Computed values

Q: What does r²SCAN+D3(BJ)-ATM give for a neutral Ag vacancy (V_{Ag}) (site 2 of 2) in Ag2NaSbBr6 (space group R3, No. 146) (30-atom cell) (remark: doubtful: the moment doesn't fit the electron count, so bands are partly filled on this k-mesh)?
A: The net spin magnetisation per cell is 0.781 μ_B and the largest on-site spin moment is 0.087 μ_B.

Q: What does WC give for a (11-20)-oriented AgCo3 surface (space group P-6m2, No. 187) (5.2 Å film) (remark: doubtful: it includes the strain energy of another functional's geometry)?
A: The γ_surf is 2.5 J/m².

Q: What does HSE06 give for OsTaSb (space group F-43m, No. 216)?
A: The theoretical smallest valence-to-conduction band gap at the same k-point is 2.354 eV.

Q: What does SevenNet-l3i5 (machine-learned potential) give for Co11Pd3 (space group P3m1)?
A: The Voigt–Reuss–Hill shear modulus is 66.53 GPa, the isotropic Young's modulus in the Voigt–Reuss–Hill (VRH) scheme is 180.4 GPa, the elastic tensor component C11 is 294.9 GPa, the elastic tensor component C12 is 177.3 GPa, the elastic tensor component C13 is 144.7 GPa and the elastic tensor component C33 is 357.7 GPa.

Task: estimate the PBEsol result for ordered AlAs0.6Sb0.4 (space group Cm, No. 8).
Answer: S-wave velocity of the polycrystalline material 2.943 km/s and Debye temperature (elastic) 332.2 K

Q: What does PBE0 give for wurtz-stannite HgCu2SiS4?
A: The theoretical widest DOS gap near the Fermi level E_F is 2.334 eV and the theoretical electronic gap between occupied and empty levels is 2.334 eV.

Q: What does r²SCAN+D3(BJ) give for a sheet of AlIn2Se3 (space group P1) (2 layers)?
A: The cleaving energy is 0.3 J/m².

Q: What does r²SCAN give for Ga2Al2N3P (space group Pm, No. 6)?
A: The hole conductivity effective mass (directional harmonic mean) is 0.423 m_0 and the Al4N3P–Ga4N3P mixing energy (Pm endmembers as reference) is -1.239 meV/atom.

In the lab, undoped TlSbSe2 (monoclinic, P21) shows a band gap of 0.82 eV (single crystal).
Q: What does HSE06 give for a neutral Se vacancy (site 3 of 4) in TlSbSe2 (space group P1) (32-atom cell)?
A: The theoretical widest DOS gap near the Fermi level E_F is 0.837 eV and the theoretical electronic gap between occupied and empty levels is 0.837 eV.

Task: estimate the PBEsol result for Sn substituting for P (site 6 of 7) in In5Al3P7As (space group R3m) (1 in 28).
Answer: energy of substitution 1.6 eV

Q: What does PET-OMat-S (machine-learned potential) give for neutral Sc on the Fe site (Sc_{Fe}) in IrFe3Sc2 (space group R-3m, No. 166) (24-atom cell, from the pure elements)?
A: The energy of formation is 1.0 eV.

Task: estimate the r²SCAN result for the (100) surface of YTe2 (space group P4/nmm) (11.0 Å film).
Answer: mean nearest-neighbour distance 3.091 Å, distance between the top and bottom atomic planes of the slab 10.03 Å and shortest interatomic distance 3.027 Å

Task: estimate the BLYP result for TiV2Ag2S6 (space group C2/m, No. 12) (remark: doubtful: it includes the strain energy of another functional's geometry).
Answer: E_form -0.8 eV atom⁻¹

Q: What does r²SCAN+rVV10 give for a neutral Cr vacancy (V_{Cr}) in CrGe2F6 (space group P-1, No. 2) (36-atom cell) (remark: doubtful)?
A: The theoretical widest DOS gap near the Fermi level E_F is 1.027 eV and the theoretical electronic gap between occupied and empty levels is 1.027 eV.

As measured, undoped FeSi2 (β, Cmce) has a band gap of 0.85 eV (direct, approximate).
Task: estimate the PBEsol result for Mn substituting for Fe (site 1 of 2) in FeSi2 (space group Cmce) (1 in 8).
Answer: theoretical widest DOS gap near the Fermi level E_F 0.509 eV and theoretical electronic gap between occupied and empty levels 0.086 eV

Q: What does BEEF-vdW give for a (1 1 0)-oriented CuAu2Ti surface (space group P4/mmm, No. 123) (8.4 Å film)?
A: The average DOS within approximately ±0.2 eV of the Fermi level is 0.641 states/eV per atom, the spin polarization ratio near the Fermi energy is 19.16 % and the largest on-site spin moment is 0.900 μ_B.